Calculated properties

Mo8O21(0001) surface (R-3m, no. 166)
functional: r2SCAN+U
IP: 7.7 eV

YBiOS2 (P4/nmm), (001) surface
functional: r2SCAN+rVV10
IP: 5.0 eV